compound  symmetry  theory  ρλ along the worst axis [×10⁻¹⁶ Ω m²]
Er3Os  Pnma, orthorhombic  r2SCAN  34.6
Ti2VAl  P4/mmm, tetragonal  r2SCAN  20.1